We ran PET-OMat-S (machine-learned potential) on the (110) surface of Ca5Zn4Ge [P4/mmm] (7.6 Å film) and found that its surface energy is 0.57 J/m².